| crystal | space group | method | calculated band gap Eg [eV] |
|---|---|---|---|
| Ca2MgMoO6 | R3 | DFT-HSE06 | 3.93 |
| AuSc23Se24S24 | P1 | DFT-r2SCAN | 0.70 |
| Co2Ni5Ga4Sb4 | C2/m | DFT-HSE06 | 0.00 |
| ZnBeTe2 | I-42d | G0W0 with spin-orbit coupling | 2.88 |